Computed values

At the PBEsol level, rhombohedral Al3BP4 (R3m) shows a volume of 18.2 Å³/atom. At the SCAN level, tetragonal SnGe4SiN8 (I-4) shows a conduction-band effective mass of 0.22 m₀.